Calculated properties

We ran PBEsol on randomly placed Mo atoms on Ta sites in Ta (space group Im-3m) (6.0 per 100 lattice sites) and found that its typical Mo–Mo nearest-neighbor distance is 3.56 Å, its typical nearest-neighbor distance from Mo to Ta is 2.76 Å and its typical Ta–Ta nearest-neighbor distance is 2.81 Å.